First-principles data

Q: What does optB88-vdW//rev-vdW-DF2 give for Al(CH3)F* → Al(CH3)* + F* on Ru(0001) (remark: this method puts whole depositions too far uphill)?
A: The reaction energy (each species adsorbed separately) is 0.89 eV.

Task: estimate the optB88-vdW//r2SCAN+rVV10 result for the reaction Mo(NtBu)2(NMe2)2 → Mo(NtBu)(NMe2)2* + NtBu* (Mo(NtBu)2(NMe2)2 = bis(tert-butylimido)bis(dimethylamido)molybdenum) at a full inhibitor layer of acetic acid (bound by AcOH → C2H3O* + O* + ½ H2; 3.9 per nm²), less one molecule per cell, on Mo (110), bare (slab cell with a surface area of 1.54 nm²) (remark: not checked against measurements; the inhibitors move aside, over an unknown barrier).
Answer: reaction energy (from the separated reactants to the adsorbed products) -1.47 eV